Calculated properties

a-In–Ga–Zn–O with cation ratio In:Ga:Zn = 3:1:1, In atom (with a share of the trapped electrons; neighbours O at 2.03, 2.26 and 2.30 Å; nearest metal Ga at 2.66 Å; 1.45 Å from the defect) at an O vacancy (charge 0; the missing O was bonded to 2 In and 1 Ga; nearest metals In at 1.4 Å, Ga at 1.8 Å, In at 2.9 Å, In at 3.3 Å and Zn at 3.5 Å) by HSE06 on r2SCAN geometries (remark: such values missed their lab check, which had only other elements; a learned potential made the glass; includes a lasting rearrangement of the glass) -> quadrupole coupling constant C_Q of ¹¹⁵In -554 MHz, electric-field-gradient (EFG) asymmetry η 0.41
amorphous indium-zinc oxide (5:1 In:Zn), In atom (with a share of the trapped electrons; neighbours O at 2.09, 2.14, 2.16 and 2.33 Å; nearest metal In at 2.95 Å; 2.38 Å from the defect) at an O vacancy holding one H (charge -1; as H on metal; the missing O was bonded to 3 In; nearest metals In at 1.8 Å, In at 2.1 Å, In at 2.4 Å, In at 3.4 Å and In at 3.6 Å) by HSE06 on r2SCAN geometries (remark: such values missed their lab check, which had only other elements; a learned potential made the glass; it may ionize in a larger cell; metals trap two of the electrons, and in HSE06 such forms are almost never as stable as charge +1; the sign means little, as η is near 1) -> quadrupole coupling constant C_Q of ¹¹⁵In 164 MHz, electric-field-gradient (EFG) asymmetry η 0.95
amorphous indium-gallium oxide (2:1 In:Ga), In atom (bonded to 5 O; 2.62 Å from the defect) at interstitial H (charge +1; as a hydroxyl; nearest metals In at 2.6 Å, Ga at 2.6 Å, In at 2.7 Å, In at 2.8 Å and In at 3.5 Å) by LAK on r2SCAN geometries (remark: such values missed their lab check, which had only other elements; a learned potential made the glass) -> quadrupole coupling constant C_Q of ¹¹⁵In 301 MHz
a-In–Ga–Zn–O with cation ratio In:Ga:Zn = 4:1:1, In atom (neighbours O at 2.12, 2.14, 2.15, 2.17 and 2.24 Å; H at 2.07 Å; nearest metal In at 3.18 Å; 2.07 Å from the defect) at an O vacancy holding two H (charge +2; as one H on metal and a hydroxyl; the missing O was bonded to 3 In; nearest metals In at 2.1 Å, In at 2.1 Å, In at 2.2 Å, In at 3.0 Å and In at 3.5 Å) by HSE06 on r2SCAN geometries (remark: such values missed their lab check, which had only other elements; a learned potential made the glass; the structure isn't a minimum in HSE06; the sign means little, as η is near 1) -> quadrupole coupling constant C_Q of ¹¹⁵In -111 MHz, electric-field-gradient (EFG) asymmetry η 0.99